Computed values

When the abstraction reaction ScBr3 + GeH3 → ScBr2 + GeH3Br in the gas phase is calculated with ωB97X-D3(BJ), the first reactant's reacting Sc–Br bond length is 2.41 Å, the Sc–Br Mayer bond order in the first reactant (reacting bond) is 1.12 and the net charge on the Sc atom in reactant 1 by Hirshfeld partitioning is 0.59 e.